Ca8CoPt (space group Fm-3m)
functional: r²SCAN
remark: doubtful
energy of mixing from Ca4Co and Ca4Pt in the Pm-3m structure: -3.191 meV/atom